Simulation summary

Crystal & System & Theory & Remark & Result \\
\hline
Pd(111)/wolframite-type InTaO4(010) interface & - & r2SCAN+rVV10 & this method failed a lab check: a work of adhesion's change between two substrates & interface separation energy 1.35 J/m2; effective work of adhesion min(W_sep, 2γ_metal) 1.35 J/m2; angle of contact 107 deg \\
Se substituting for Si at the interface between GaP and the Si(001) substrate & 1.69×10¹⁴/cm² & HSE06 & - & relative energy when substituting for Si in the bulk-like region of Si (main interface site = 0) 0.17 eV; energy for Si-site substitution in the second atomic layer of Si with respect to the main interfacial site 0.00 eV \\
tetragonal NbAs(101)/tetragonal AgGaS2(110) junction & - & r2SCAN+rVV10 & this method failed a lab check: work of separation & work of separation per unit area 2.10 J/m2 \\
cubic LaRu2(111)/trigonal TiS2(0001) junction & - & r2SCAN+rVV10 & this method failed a lab check: work of separation & work of separation per unit area 2.09 J/m2 \\
Zn(0001)/Sn-terminated 211 MAX-type Zr2SnC(0001) interface & - & r2SCAN+rVV10 & - & interface separation energy 1.30 J/m2; effective work of adhesion min(W_sep, 2γ_metal) 1.15 J/m2; angle of contact 0 deg; interfacial spacing d 2.90 Å \\
hexagonal Nb2GaC(0001)/wurtzite-stannite Cu2MgSiSe4(110) junction & - & r2SCAN+rVV10 & - & smallest cross-interface atomic separation 2.56 Å; dipole-induced potential shift at the interface 0.52 eV \\
amorphous NbTaO5/4H-SiC gate stack & - & r2SCAN with hybrid band edges & a learned potential made the glass & valence band offset (VBO, barrier for holes) 1.898 eV \\
B2 YAg(110)/trirutile MgSb2O6(001) junction & - & r2SCAN+rVV10 & this method failed a lab check: work of separation & work of separation per unit area 4.92 J/m2 \\